Calculated properties

At the PBEsol level, the point defect Al_Ge (next to 4 Ir and 5 Ni) in IrNi3Ge2 in No. 26 (1 in 8) shows an energy of substitution of -0.69 eV.
According to r2SCAN, the point defect Ge_Mo (site 2 of 2) in beta′-MoO3 in No. 14 (1 in 8) has an energy of substitution of 6.02 eV.
At the N12 level, the point defect Lu_Sc in a sheet of ScOBr (1 in 8) (remark: doubtful: it includes the strain energy of another functional's geometry) shows an energy of substitution of -0.20 eV.
At the MACE-MPA-0+D3(BJ) (machine-learned potential) level, Al substituting for Si in SiBiSe3 in R-3 (1 in 6) shows an energy of substitution of -0.06 eV.
According to PBEsol, Sn substituting for In in Nb2Ir2In in P4/mbm (1 in 6) has an energy of substitution of 0.01 eV.
According to SCAN+rVV10, the point defect Sb_Sn in Pb4SnS4Se in No. 5 (1 in 5) (remark: doubtful: it includes the strain energy of another functional's geometry) has an energy of substitution of 0.84 eV.
At the LDA level, Si substituting for As in AlB2PAs2 in Imm2 (1 in 18) (remark: doubtful: it includes the strain energy of another functional's geometry) shows an energy of substitution of 0.81 eV.
At the LDA level, the point defect I_Se (3-fold site) in Mo3Se4 in No. 148 (1 in 16) (remark: doubtful: it includes the strain energy of another functional's geometry) shows an energy of substitution of -0.32 eV.
At the r²SCAN+rVV10 level, the point defect Bi_Sn in Li2SnGeS4 in No. 8 (1 in 4) shows an energy of substitution of 1.28 eV.
According to PET-OMat-S (machine-learned potential), the point defect Cd_Al in FeGa4Al in No. 140 (1 in 4) has an energy of substitution of 1.10 eV.
According to r²SCAN+D3(BJ), the point defect Br_S in AsS in No. 12 (1 in 24) has an energy of substitution of 1.15 eV.
According to PET-OMat-S (machine-learned potential), Bi substituting for Te in Cu2CdSiS2Te2 in C2 (1 in 8) has an energy of substitution of 1.29 eV.
According to PBEsol, the point defect As_Sn in CaMgSn in No. 129 (1 in 8) has an energy of substitution of -0.44 eV.
At the HSE06 level, the point defect Ta_Nb in Ba4Nb2O9 in No. 176 (1 in 4) (remark: doubtful: it includes the strain energy of another functional's geometry) shows an energy of substitution of -0.63 eV.
At the r2SCAN level, the point defect Tl_In (site 2 of 2) in Y2ScIn3Se6 in No. 12 (1 in 12) shows an energy of substitution of -0.41 eV.
At the PET-MAD-S 1.6 (machine-learned potential) level, the point defect Mg_Pd (site 2 of 2) in D022 NbPd3 in No. 139 (1 in 27) shows an energy of substitution of 0.64 eV.
According to HSE06, Zr substituting for Ta in α-Ta2C in P-3m1 (1 in 18) has an energy of substitution of 0.31 eV.
At the BEEF-vdW level, the point defect Ba_La in LaAu3As2 in No. 2 (1 in 4) (remark: doubtful: it includes the strain energy of another functional's geometry) shows an energy of substitution of 0.56 eV.
At the r²SCAN+D3(BJ) level, the point defect Si_Ga (site 2 of 4) in In4Ga4SeTe7 in No. 6 (1 in 8) (remark: doubtful) shows an energy of substitution of 1.78 eV.
According to OFR2, the point defect Se_C in rocksalt NbC in No. 225 (1 in 16) (remark: doubtful: it includes the strain energy of another functional's geometry) has an energy of substitution of 2.08 eV.
At the optB88-vdW level, the point defect Si_As (site 2 of 2) in In4PAs2Sb in No. 82 (1 in 8) (remark: doubtful: it includes the strain energy of another functional's geometry) shows an energy of substitution of 1.35 eV.
According to r2SCAN, the point defect Sb_S (site 3 of 3) in a sheet of Pt2S3Se (1 in 18) has an energy of substitution of 1.29 eV.
According to HSE06, Sb substituting for Pb in Pb2GeBr6 in P-31m (1 in 6) (remark: doubtful: it includes the strain energy of another functional's geometry) has an energy of substitution of 2.65 eV.
At the HSE06 level, the point defect Co_Ni (site 1 of 2) in Hf2TiPd2Ni2Sb4 in No. 1 (1 in 6) shows an energy of substitution of 0.94 eV.
According to HSE06, the point defect S_Te in LaAgSeTe in No. 14 (1 in 8) (remark: doubtful: it includes the strain energy of another functional's geometry) has an energy of substitution of -0.16 eV.
At the PBEsol level, the point defect Ge_Si in Nb5Si2P in No. 69 (1 in 8) shows an energy of substitution of 0.65 eV.
According to HSE06, the point defect S_As in In4N2AsSb in No. 25 (1 in 4) (remark: doubtful: it includes the strain energy of another functional's geometry) has an energy of substitution of -0.99 eV.
According to PBEsol, the point defect Hf_Y (next to 6 S) in Y6Se2S3 in No. 12 (1 in 18) has an energy of substitution of 1.97 eV.
At the LDA level, the point defect Se_P (next to 2 Ga and 2 In) in In3Ga2P2As3 in No. 8 (1 in 6) (remark: doubtful: it includes the strain energy of another functional's geometry) shows an energy of substitution of 0.16 eV.
According to PBEsol, the point defect Al_Mg (8-fold site) in Mg4Sc5Au in No. 123 (1 in 16) has an energy of substitution of -1.04 eV.
According to LDA, the point defect P_S (next to 4 Zn) in MgZn2S3 in No. 157 (1 in 18) (remark: doubtful: it includes the strain energy of another functional's geometry) has an energy of substitution of 2.86 eV.
According to MACE-MPA-0 (machine-learned potential), the point defect Sb_Sn in ZrSnS2Se2 in No. 9 (1 in 4) has an energy of substitution of 0.49 eV.